polar o-phase (Pca21) HfO2 (101) film with 8 layers of metal ions and vacuum on both sides, polar axis ∥ c, H2O adsorbed on both sides (3 per side per 36 Å² cell), the positive side losing 1 H⁺ per cell to the negative side by r²SCAN+rVV10 (remark: not checked against measurements) => polar displacement in the middle of the film as a fraction of the bulk value, along the bulk displacement direction 105 %, magnitude of the lateral cation–anion polar displacement at the film's mid-thickness 0.203 Å, u_cation − u_anion at the slab center, projected on the normal pointing to the positive face 0.225 Å
a free-standing (101) film of 8 cation layers cut from polar orthorhombic (Pca21) ZrO2, polar axis c, at +3% biaxial strain, with 1 × (OH⁻ added on the positive face and H⁺ added on the negative face) per 39 Å² cell by r²SCAN+rVV10 (remark: not checked against measurements) => polar displacement in the middle of the film as a fraction of the bulk value, along the bulk displacement direction 112 %, magnitude of the lateral cation–anion polar displacement at the film's mid-thickness 0.175 Å, u_cation − u_anion at the slab center, projected on the normal pointing to the positive face 0.202 Å
polar o-phase (Pca21) Hf0.5Zr0.5O2 (110) film with 6 layers of metal ions and vacuum on both sides, c-axis polarization, alternating hafnium and zirconium planes, uncovered surfaces by r²SCAN+rVV10 (remark: not checked against measurements) => polar displacement in the middle of the film as a fraction of the bulk value, along the bulk displacement direction 95 %, magnitude of the lateral cation–anion polar displacement at the film's mid-thickness 0.276 Å, mid-film cation–anion polar displacement (out-of-plane magnitude) 0.000 Å